Formula & Space group & Method & Result \\
\hline
Np2Te5 & P4_2/nmc & r²SCAN & calculated band gap 0.00 eV \\
Cd2Hg2STe3 & P3m1 & HSE & volume 32.9 Å³/atom \\